DFT results

Formula & Case & Method & Remark & Length of the new F-Al bond in the product [Å] & Length of the new Nb-O bond in the product [Å] \\
\hline
clean a-Al2O3 & ligand transfer O* + NbF5 → O-NbF4* + F*, which hands F to a top Al atom (originally bonded to 3 O), 1.11 nm² supercell & r2SCAN+rVV10 & one patch of a glass that a learned potential made & 1.66 & 1.89 \\